Computed values

| Compound | Symmetry | Functional | Spectral reflectance R(λ) at 450 nm [%] | Spectral reflectance R(λ) at 550 nm [%] | Spectral reflectance R(λ) at 633 nm [%] | Spectral reflectance R(λ) at 650 nm [%] |
|---|---|---|---|---|---|---|
| orthorhombic Pt4Ag | Immm, no. 71 | r²SCAN | 66 | 73 | 74 | 75 |